Zn₃PdIr₂Zr₃ in P6̄2m, No. 189 by r²SCAN → volume-normalized absorption cross section of a small nanosphere in water (400–700 nm) 14 μm²/μm³, volume-normalized absorption cross section of a small nanosphere in water (700–1350 nm) 5.7 μm²/μm³
Pb4SeCl6 in Cm by r2SCAN+rVV10 → electron effective mass along [010] 0.31 m0, electron effective mass at 14° from the a axis 0.58 m0, electron mass 14° off the ab-plane normal 0.73 m0
CmZnPO in R-3m by r²SCAN → n-type DOS effective mass 0.64 m0, Nc at 300 K 1.3e+19 cm^-3, energy separation to the next conduction band of the same spin 0.29 eV, hole effective mass 0.60 m0, hole density-of-states effective mass 1.3 m0, effective density of states in the valence band at 300 K 3.9e+19 cm^-3
C₁₂H₂₀N₂O₂ in C2/c, No. 15 by r2SCAN+rVV10 → formation energy from the elements -0.14 eV per atom
SrSnO3 in P21/m by r²SCAN → shear elastic modulus 35.8 GPa, elastic modulus 90.5 GPa, Poisson's ratio σ 0.27, crystal density 5.06 g/cm^3, bulk modulus 49.4 GPa, elastic anisotropy (universal index) 2.4; vs lab value: SrSnO3 (perovskite, Pnma): density = 6.434 g/cm³ (from unit-cell volume)
Sc3N2 in R-3m by r²SCAN → avg. Bader charge (Sc) 1.40 e, avg. Bader charge (N) -1.99 e
IrSc₂Si in P2₁/m, No. 11 by r²SCAN → L* value 75, colour parameter a* 2, b* 3, CIELAB chroma 3
In₄CuLa in Cmcm, No. 63 by r²SCAN (remark: metallic, and in good metals electrons carry most of the heat) → Pugh's ductility index (B/G) 2.32, longitudinal speed of sound 3.62 km/s, vt 1.89 km/s, average acoustic velocity 2.12 km/s, Debye temperature 219 K, minimum phonon thermal conductivity 0.50 W/(m·K)